second transition state in the aqueous oxidation of the Si-Si bond of Si(OSiH3)2(SiH3)-SiH3 (a cluster model of silicon under its native oxide) by H2O2, 3 further explicit waters, etchant at 1 mol/L, multistep oxidation; at this point: Si-O forms, Si-Si breaks, O-O breaks and H transfer by ωB97M-V/SMD//B3LYP-D4 → Si-Si Wiberg bond order (bond to the leaving group) 0.65, intrinsic atomic orbital charge on the central Si 1.22 e, intrinsic atomic orbital charge on the leaving Si 0.23 e
amorphous Si<sub>3</sub>N<sub>4</sub> with NH<sub>2</sub> and NH surface densities of 4.3 and 4.3 nm⁻², etch step (*N)Si(OH)3 + H2O(g) → *NH + Si(OH)4(g) (H2O breaking the last Si-N back bond; once the site has reacted with 2 H2O), at the Si that starts bonded to O at 1.62, O at 1.64, O at 1.64 and N at 1.75 Å, whose 1.75 Å bond breaks, 1.16 nm² cell by transition-state theory on rev-vdW-DF2//r²SCAN+rVV10 (remark: r2SCAN+rVV10 missed its lab check on barriers; its edge-sharing tetrahedra may be unusually reactive; one patch of a glass that a learned potential made; one site of one small amorphous model; the surface is metastable, as it has a lower form) → log10 of the rate of crossing the barrier in s⁻¹ (from the gas at 1 Torr, per free site, 25 °C) -15.7, log10 of the rate of crossing the barrier in s⁻¹ (from the gas at 1 Torr, per free site, 250 °C) -8.1, log10 of the rate of crossing the barrier in s⁻¹ (from the gas at 1 Torr, per free site, 600 °C) -3.9, log10 of the rate constant of crossing the barrier in s⁻¹ (from the adsorbed state, 25 °C) -12.3, log10 of the rate constant of crossing the barrier in s⁻¹ (from the adsorbed state, 250 °C) -1.9, log10 of the rate constant of crossing the barrier in s⁻¹ (from the adsorbed state, 600 °C) 3.6
elemental silicon in Fd-3m, #227, under a constant hydrostatic pressure of 4 GPa, in tension along [100], other stresses relaxed, stress and strain counted from the hydrostatic state by r2SCAN meta-GGA → shortest Si-Si distance (among the unstrained crystal's neighbours, at the highest stress) 2.46 Å, longest Si-Si distance (among the unstrained crystal's neighbours, at the highest stress) 2.46 Å
an O vacancy near the interface of amorphous HfO2 on amorphous InGaZn4O7, 5.5 Å into the amorphous HfO2 from interface 2, at a site bonded to 4 Hf by HSE06 hybrid DFT (remark: one site in one model; one charge is only metastable; a nearby site is lower; a lower state of another sort isn't counted; not converged with the cell's size; a lower structure may be missing; this method missed its lab check) → transition level above valence band of amorphous InGaZn4O7 (+2/0) 3.94 eV, transition level below conduction band of amorphous InGaZn4O7 (+2/0) -1.47 eV, transition level above valence band of amorphous HfO2 (+2/0) 3.80 eV, transition level below conduction band of amorphous HfO2 (+2/0) 1.75 eV
amorphous indium gallium zinc oxide (In:Ga:Zn = 2:1:1 in atomic ratio) with interstitial oxygen, at a site where it rests at charge 0 as a peroxide ion, with O bonded to In at 2.25 Å, In at 2.38 Å, In at 2.43 Å, and O bonded to In at 2.27 Å, Ga at 2.34 Å, In at 2.47 Å, Fermi level at the conduction band minimum, against ½O2 by r2SCAN meta-GGA (remark: a learned potential made the glass; not checked against measurements, and a related check on crystals missed; one site in one model; includes a lasting rearrangement of the glass) → formation energy (charge -2) -0.70 eV
hydroxylated m-ZrO<sub>2</sub>(-111) with 4.5 bridging OH/nm², reaction O-[C5H13O2Si]* + MoO2Cl2 → O-MoOCl2(O[C5H13O2Si])* at a full inhibitor layer of trimethoxy(propyl)silane (bound by Si(nPr)(OMe)3 + H* → SiC5H13O2* + CH4O; 2.3 per nm²), 1.33 nm² cell by rev-vdW-DF2//r²SCAN+rVV10 (remark: not checked against measurements; from a constrained structure, not a true saddle; the true top may be higher) → transition-state energy (relative to the separated reactants) 0.75 eV, activation barrier (from the adsorbed state) 0.94 eV
acetylacetone (enol) adsorbed on bare C54-TiSi2(001), coverage 0.64 per nm², intact by optB88-vdW (remark: not checked against measurements; the thin slab distorts; the surface is metastable, as it has a lower form) → adsorption energy (negative if bound) -2.41 eV
the gas-phase dissociative ionization e⁻ + AlHMeCl → AlMeCl⁺ + H + 2 e⁻ by CCSD(T)//ωB97X-D3(BJ) (remark: not checked against measurements) → thermochemical threshold energy at 0 K 10.54 eV
a-In-Zn-O (cation ratio In:Zn = 5:1), O atom (neighbours Zn at 1.98 Å (which has 4 O), In at 2.11 Å (4 O), In at 2.19 Å (4 O), In at 2.31 Å (6 O); 2.42 Å from the defect) at an O vacancy (charge +1; the missing O was bonded to 3 In; nearest metals In at 2.0 Å, In at 2.0 Å, In at 2.3 Å, Zn at 3.4 Å and Zn at 3.5 Å) by r2SCAN meta-GGA (remark: a learned potential made the glass; it may ionize in a larger cell; this form is never the stable one in HSE06) → net s spin on the atom (in its PAW sphere) 0.011 electrons, net p spin on the atom (in its PAW sphere) 0.058 electrons
surface step SiH<sub>4</sub>* + Cl* → SiH<sub>3</sub>* + HCl* on an Rh(111) slab carrying 6.0 preadsorbed Cl atoms per nm², 1.01 nm² cell by harmonic transition-state theory on rev-vdW-DF2 (remark: this method missed its lab check on clean surfaces' barriers; a pose with a barely broken bond is lower; an adsorbed state may be short-lived; it may split as it lands) → log10 of the forward rate constant in s⁻¹ (200 °C, per site at unit coverages) 6.8, log10 of the forward rate constant in s⁻¹ (300 °C, per site at unit coverages) 8.0, log10 of the forward rate constant in s⁻¹ (400 °C, per site at unit coverages) 8.8
amorphous In-Ga-Zn oxide (In:Ga:Zn = 2:3:1), O atom (bonded to 1 In and 2 Ga; 2.83 Å from the defect) at an O vacancy holding one H (charge -1; as H on metal; the missing O was bonded to 1 In and 2 Ga; nearest metals Ga at 1.8 Å, Ga at 1.8 Å, In at 2.1 Å, Ga at 3.6 Å and Ga at 3.6 Å) by r2SCAN meta-GGA (remark: such values missed their lab check; a learned potential made the glass; it may ionize in a larger cell; metals trap two of the electrons, and in HSE06 such forms are almost never as stable as charge +1) → quadrupole coupling C_Q of ¹⁷O 5.08 MHz, field-gradient asymmetry η 0.43
the reaction Ir(cyclo[CH2CH2CHCHCH2CHCHCH])(EtCp)* → Ir(EtCp)* + cyclo[CH2CH2CHCHCH2CHCHCH]* on Al/Ir-terminated IrAl(110) by RPBE//rev-vdW-DF2 (remark: this method puts whole depositions too far uphill) → reaction energy (each species adsorbed separately) -0.82 eV
surface reaction HCOOH_ads → HCO_ads + OH_ads on Mo(110) with a Cl precoverage of 5.3 × 10¹⁴ atoms/cm², 1.12 nm² cell by harmonic transition-state theory on rev-vdW-DF2 (remark: this method missed its lab check on clean surfaces' barriers; the layer rearranges into a higher form than its reference, and a lower one may exist) → log10 of the forward rate constant in s⁻¹ (200 °C) 10.6, log10 of the forward rate constant in s⁻¹ (300 °C) 11.1, log10 of the forward rate constant in s⁻¹ (400 °C) 11.4, log10 of the backward rate constant in s⁻¹ (300 °C, per site at unit coverages) -1.9
gaseous BH2(PH3), name: dihydrido(phosphine)boron by PBE0-D3(BJ)//ωB97X-D3(BJ) (remark: not checked against measurements) → vertical ionization energy 7.06 eV, adiabatic ionization energy 6.84 eV, adiabatic electron affinity (the anion is rearranged) 2.76 eV, anion vertical detachment energy (the anion is rearranged) 3.19 eV
the coincidence interface of Ru(0001) with β-Si3N4(0001), matched at 25:3 surface cells, rotated by 30°, Si3N4 strained by 2.6% and 2.6% by RPBE (remark: the same calculation in r2SCAN missed its lab check; an idealized interface) → work of adhesion 1.97 J/m²
reaction Ru(C2H5)Cp(CO)2* → Ru(cyclo[CCHCHCHCH])(C2H5)(CO)2* + H* on Ru(0001) precovered with 10.1 H per nm², 1.59 nm² cell by rev-vdW-DF2 (remark: this method missed its lab check on clean surfaces' barriers; the search may have missed a lower arrangement of the layer) → activation barrier from the adsorbed reactant 0.41 eV, energy of the transition state relative to the gas-phase reactant -2.05 eV, energy of the transition state less that on the clean surface, both relative to the gas 0.57 eV